DFT results

freestanding ZrO2 membrane with (-111) faces and 6 cation layers, derived from the monoclinic P21/c polymorph, without passivation, 1 La and 1 F on Zr and O sites respectively, in a 44 Å² cell, dopants in the subsurface cation layer
functional: r2SCAN+rVV10
remark: not checked against measurements
min. La–F dist.: 3.62 Å
average change in bond vectors far from the dopants: 0.02 Å